SrCoPdP2 (space group C2/m) was studied in DFT (r2SCAN), where its density equals 6.22 g/cm^3, its cohesion energy equals 4.20 eV/atom and its total density of states (TDOS) at E_F equals 0.322 per eV per atom. Within r2SCAN+rVV10, ZnPdGa2Te5 (space group Pnc2) is found to have a cell volume per atom of 29.1 A^3/atom. Within DFT (r2SCAN), Ru2SiO6 (space group P2_1) is found to have a density of 5.49 g/cm^3 and an E_hull (compound itself excluded from the hull) of 50 meV per atom. Within DFT (r2SCAN), LaPtIn (space group P-62m) is found to have a density of 10.35 g/cm^3, an E_hull (compound itself excluded from the hull) of -62 meV per atom, a cohesion energy of 5.11 eV/atom and a total density of states (TDOS) at E_F of 0.79 per eV per atom.